With rev-vdW-DF2, we obtain for the reaction HCOOH* → CHOH* + O* on Mo(321) precovered with 9.0 CO per nm² (1.11 nm² cell) (remark: this method missed its lab check on clean surfaces' barriers; the layer has a lower arrangement that the search missed; the barrier may be too high, as the path starts above the reactants' lowest state; the layer rearranges into a higher form than its reference, and a lower one may exist; the search may have missed a lower arrangement of the layer) a TS energy shift, covered minus clean surface, gas-referenced of 0.66 eV. With r2SCAN+rVV10//rev-vdW-DF2, we obtain for CH<sub>3</sub>CH<sub>2</sub>I* dissociation to CH<sub>2</sub>CH<sub>2</sub>I* + H* on O/Ru(0001) with 9.8 O atoms/nm² (slab area 1.02 × 10⁻¹⁴ cm² per cell) (remark: the same calculation in rev-vdW-DF2 missed its lab check on clean surfaces' barriers; the barrier may be too high, as the path starts above the reactants' lowest state; the clean surface's value is doubtful) a TS energy shift, covered minus clean surface, gas-referenced of 1.23 eV. With RPBE//rev-vdW-DF2, we obtain for the reaction Ir(EtCp)(chd)* → Ir(EtCp)* + chd* on Ir(111) precovered with 3.7 NH per nm² (1.61 nm² cell, chd: 1,3-cyclohexadiene) (remark: the layer has a lower arrangement that the search missed; the search may have missed a lower arrangement of the layer; the clean surface's value is doubtful; DFT didn't follow the whole path; it binds differently on the clean surface) a TS energy shift, covered minus clean surface, gas-referenced of 0.57 eV.